DFT results

When Ba3Ta2O5N2 (space group Cmc21, no. 36) is calculated with r²SCANh, the calculated Eg (direct) is 2.52 eV, the calculated band gap with SOC is 2.48 eV, the ρ_calc is 7.97 g/cc and the signed distance to the hull of all other phases (positive above) is -3 meV/atom. When Ca3Hf5N8 (space group R-3m, no. 166) is calculated with r²SCAN, for the best-conducting or the mean polarisation, the lowest plasmon energy for the most conductive or the average polarisation is 1.87 eV.